LaPt3Be2 (space group P6/mmm) | r²SCAN | E_form: -1.0 eV atom⁻¹
(331) C15 SrAl2 surface | PBE | surface energy per unit area: 0.8 J m⁻²
Cs5GdO4 (space group I-4) | r²SCAN | theoretical min. direct gap: 1.84 eV
Sc2PdSi (space group Pmmn) | r²SCAN | magnetic moment: 0.0 μB/atom